DFT results

## La₂Au₂Al(100) in P4/mbm, 11.8 Å slab
optB88-vdW results
remark: doubtful: it includes the strain energy of another functional's geometry
surface formation energy: 1.38 J/m2

## Ag₃AsSe₄(100) in Pmn2₁, 8.0 Å slab
DFT-LDA results
remark: doubtful: it includes the strain energy of another functional's geometry
surface formation energy: 0.30 J/m2

## NbAu₄(110) in I4/m, 9.0 Å slab
HSE06 hybrid DFT results
remark: doubtful: it includes the strain energy of another functional's geometry
surface formation energy: 1.17 J/m2

## Zn4SSe2Te in R3m, (11-20) surface, 4.0 Å film
MACE-MPA-0 (machine-learned potential) results
surface formation energy: 0.19 J/m2

## Zr₂Ta₃C₅(001) in I4/mmm, 11.3 Å slab
r2SCAN meta-GGA results
surface formation energy: 1.65 J/m2

## LiMnIrO₆(112̄0) in P312, 10.0 Å slab
HSE06 hybrid DFT results
remark: doubtful: it includes the strain energy of another functional's geometry
surface formation energy: -0.07 J/m2

## TaNbN(010) in P2₁/m, 4.6 Å slab
GGA-PBEsol results
surface formation energy: 2.93 J/m2

## L12 TiIr₃(111) in Pm3̄m, 4.4 Å slab
r2SCAN+rVV10 results
surface formation energy: 2.94 J/m2